According to r²SCAN, an In atom (bonded to 5 O at 2.08 to 2.25 Å) in amorphous InGaZnO4 of low density (4.75 g/cm³) (defect-free, quenched sample 4) (remark: such values missed their lab check, which had only other elements; a learned potential made the glass) has a quadrupole coupling C_Q of ¹¹⁵In of -180 MHz and a field-gradient asymmetry η of 0.54. At the r²SCAN level, an In atom (neighbours O at 2.10, 2.12, 2.28, 2.32 and 2.34 Å; H at 1.82 Å; nearest metal In at 3.15 Å; 1.81 Å from the defect) at an O vacancy holding one H (charge -1; as H on metal; the missing O was bonded to 3 In and 1 Ga; nearest metals In at 1.8 Å, In at 2.4 Å, Ga at 2.6 Å, In at 3.5 Å and In at 3.6 Å) in amorphous InGaZnO_x (In/Ga/Zn molar ratio 2/1/1) (remark: such values missed their lab check, which had only other elements; a learned potential made the glass; it may ionize in a larger cell; metals trap two of the electrons, and in HSE06 such forms are almost never as stable as charge +1; includes a lasting rearrangement of the glass) shows a quadrupole coupling C_Q of ¹¹⁵In of -285 MHz and a field-gradient asymmetry η of 0.88.